When the Ti-Mn-Al compound Ti₆Mn₅Al (space group Immm) is calculated with SevenNet-0 (machine-learned potential) (remark: without LO-TO splitting), the top zone-centre optical mode is 339 1/cm.

We ran MACE-MPA-0 (machine-learned potential) on Zn2Ge (space group Fm-3m) (remark: without LO-TO splitting) and found that its top zone-centre optical mode is 157 1/cm.

We ran DFT (PBEsol) on the Rh-Cu compound Rh₅Cu₃ (space group Cmmm) (remark: without LO-TO splitting) and found that its top zone-centre optical mode is 251 1/cm.

We ran MACE-MPA-0 (machine-learned potential) on the Sc-Pt-Hg compound Sc₅Pt₄Hg (space group P4/mmm) (remark: without LO-TO splitting) and found that its top zone-centre optical mode is 247 1/cm.

We ran PET-OMat-S (machine-learned potential) on the Pt-Fe-Ni compound PtFe₄Ni₃ (space group C2) (remark: without LO-TO splitting) and found that its top zone-centre optical mode is 268 1/cm.

When NaAg₂AlH₆ (sodium silver aluminum hydride) (space group Fm-3m) is calculated with PET-MAD-S 1.6 (machine-learned potential) (remark: without LO-TO splitting), the top zone-centre optical mode is 1784 1/cm.

When CsRb₂PO₄ (space group I-42m) is calculated with DFT (PBEsol) (remark: without LO-TO splitting), the top zone-centre optical mode is 951 1/cm.

When rock-salt yttrium monoselenide is calculated with DFT-LDA (remark: without LO-TO splitting), the top zone-centre optical mode is 222 1/cm.

We ran MACE-MPA-0 (machine-learned potential) on Ca₂CdPBi (space group Cmc2₁) (remark: without LO-TO splitting) and found that its top zone-centre optical mode is 235 1/cm.

When MoW6Al (space group R-3m) is calculated with PET-OMat-S (machine-learned potential) (remark: without LO-TO splitting), the top zone-centre optical mode is 307 1/cm.

When Ni₅PbGe (nickel lead germanide) (space group P4/mmm) is calculated with MACE-MPA-0 (machine-learned potential) (remark: without LO-TO splitting), the top zone-centre optical mode is 273 1/cm.

When the Lu-Hf-Ni-Ga compound LuHfNi₂Ga₄ (space group Amm2) is calculated with MACE-MPA-0 (machine-learned potential) (remark: without LO-TO splitting), the top zone-centre optical mode is 230 1/cm.